rVV10 predicts that a neutral Mo antisite on the Te site in Mo₂SSe₂Te in No. 160 (cell size N_atoms = 24) has a total spin magnetic moment of the cell of 2 μ_B and a largest on-site spin moment of 1.290 μ_B.
HSE predicts that Ni₄Pt₄Mn in No. 139 has a mean density of states in a window of roughly ±0.4 eV centred on EF of 0.396 states/eV per atom, a DOS spin polarization near EF of -6.33 % and a largest on-site spin moment of 4.121 μ_B.
GGA-PBEsol gives a neutral Se antisite on the Te site in a sheet of ordered MoSe₁.₅Te₀.₅ (cell size N_atoms = 36) (remark: doubtful) an electron affinity χ of 4.01 eV.
r²SCAN gives the (010) surface of TiWB2 in Pmc21 (4.5 Å film) a vacuum work function of 4.44 eV.
r²SCAN gives InNaSi₂O₆ pyroxene(001) (10.3 Å thick film) a theoretical VBM–CBM gap of 1.82 eV.
r²SCAN gives a Si-on-As substitution in Pt₅ZrAs in No. 123 (sublattice concentration 1/4) a substitution energy E_sub of -1.60 eV.
Experimentally, GaN (F-43m) has a band gap of 3.23 eV (zincblende, 298 K). HSE predicts that cubic gallium mononitride has a theoretical VBM–CBM gap of 3.10 eV.
GGA-PBEsol gives a neutral vacant Sr site in Ir₂SrB₂ in No. 70 (cell size N_atoms = 30) a mean density of states in a window of roughly ±0.4 eV centred on EF of 0.209 states/eV per atom.